| compound | case | functional | remark | net spin on the atom (in its Voronoi cell) [electrons] |
|---|---|---|---|---|
| c-Si | substitutional Ni, charge +1, spin 1/2, about C3v symmetry, nucleus: Si with 1 Ni at 2.28 Å and 3 Si at 2.36 Å, 2.28 Å from the atom with the most spin | PBEsol on HSE06 geometries | sensitive to the k-mesh | 0.168 |